Compound, Symmetry, Case, Theory, Volume [Å3/atom]
Sr2CuInO3S, P4/nmm, -, MACE-MPA-0 (machine-learned potential), 16.8
CoNi7Si2Ge2, Pm, -2% biaxial strain in the (010) plane, DFT-r2SCAN, 10.9
Ba4PbSeI2, P2/m, -4.5% biaxial strain in the (001) plane, WC, 39.5
KCs2AsF6, "Fm-3m, cubic", -, vdW-DF3-opt1, 19.2
MoNiH6, "R-3m, rhombohedral", -, DFT-HSE06, 5.6
Mn2Co4SiGe, P4/mmm, -1% biaxial strain in the (001) plane, DFT-r2SCAN, 11.1
SrSiVBiO8, "P3, trigonal", -, DFT-PBEsol, 13.2
Y3AsOS2, C2/m, -, DFT-PBEsol, 20.8